* Ni$_{7}$Sn$_{8}$ [#10], $\mathrm{Ni_{Sn}}$ (q = 0) (next to 7 Ni), calculated in a cell of 30 atoms: DFT-LDA density of states within about 0.4 eV of the Fermi level 0.582 states/eV per atom
* corundum-type titanium sesquioxide, $\mathrm{Sn_{Ti}}$, 1 in every 16 substituted: DFT-LDA density of states within about 0.4 eV of the Fermi level 0.516 states/eV per atom
* ScVO$_{4}$ (scandium orthovanadate) [#15], $\mathrm{Ge_{V}}$, 1 in every 4 substituted: r²SCAN substitution energy 4.76 eV
* TaO$_{2}$ (tantalum(IV) oxide) [#14], (010) face, slab thickness = 4.8 Å: r²SCAN+D3(BJ)-ATM surface energy 1.60 J/m2